DFT results

orthorhombic BeZnSi₂P₄ in Aem2, #39 by PET-MAD-S 1.6 (machine-learned potential) => bulk modulus 86 GPa